Simulation summary

Calculations on GaSb(110)/CuGaO2(01-12) with r2SCAN+rVV10 with HSE06 band edges yield a ΔEv (GaSb relative to CuGaO2) of 1.33 eV and a ΔEc (GaSb relative to CuGaO2) of -0.496 eV.

With r2SCAN+rVV10 with HSE06 band edges, we obtain for hexagonal BN(0001)/InP(111)A, fit 3 a ΔEv (BN relative to InP) of -2.01 eV and a ΔEc (BN relative to InP) of 2.12 eV.

Calculations on Sr2TiO4(001)/Li3NbO4(100) with r2SCAN+rVV10 with HSE06 band edges yield a ΔEv (Sr2TiO4 relative to Li3NbO4) of 0.595 eV and a ΔEc (Sr2TiO4 relative to Li3NbO4) of -1.35 eV.

With r2SCAN+rVV10 with HSE06 band edges, we obtain for hexagonal MoTe2(0001)/BaAgSb(0001) a ΔEv (MoTe2 relative to BaAgSb) of -1.25 eV and a ΔEc (MoTe2 relative to BaAgSb) of -0.394 eV.

With r2SCAN+rVV10 with HSE06 band edges, we obtain for trigonal Si3N4(10-10)/CuGaSe2(110) a ΔEv (Si3N4 relative to CuGaSe2) of -0.955 eV and a ΔEc (Si3N4 relative to CuGaSe2) of 3.82 eV.

Calculations on Ca2ZnN2(001)/KBr(100) with r2SCAN+rVV10 with HSE06 band edges yield a ΔEv (Ca2ZnN2 relative to KBr) of 3.91 eV and a ΔEc (Ca2ZnN2 relative to KBr) of -0.00952 eV.

Calculations on AgInSe2(110)/K2S(111), fit 2 with r2SCAN+rVV10 with HSE06 band edges yield a ΔEv (AgInSe2 relative to K2S) of -0.379 eV and a ΔEc (AgInSe2 relative to K2S) of -2.85 eV.

Calculations on Sr3Sn2O7(100)/Ge(110), fit 2 with r2SCAN+rVV10 with HSE06 band edges yield a ΔEv (Sr3Sn2O7 relative to Ge) of -3.45 eV and a ΔEc (Sr3Sn2O7 relative to Ge) of 0.00689 eV.

Calculations on cubic CdS(100)/Sb2S3(100) with r2SCAN+rVV10 with HSE06 band edges yield a ΔEv (CdS relative to Sb2S3) of 0.146 eV and a ΔEc (CdS relative to Sb2S3) of 0.471 eV.

Calculations on BaGeF6(01-12)/GaAs(110) with r2SCAN+rVV10 with HSE06 band edges yield a ΔEv (BaGeF6 relative to GaAs) of -5.96 eV and a ΔEc (BaGeF6 relative to GaAs) of 1.29 eV.

With r2SCAN+rVV10 with HSE06 band edges, we obtain for Bi2Ti4O11(100)/GaP(100) a ΔEv (Bi2Ti4O11 relative to GaP) of -2.67 eV and a ΔEc (Bi2Ti4O11 relative to GaP) of -1.33 eV.

With r2SCAN+rVV10 with HSE06 band edges, we obtain for AgGaS2(101)/PbZrO3(001) a ΔEv (AgGaS2 relative to PbZrO3) of 1.13 eV and a ΔEc (AgGaS2 relative to PbZrO3) of -0.135 eV.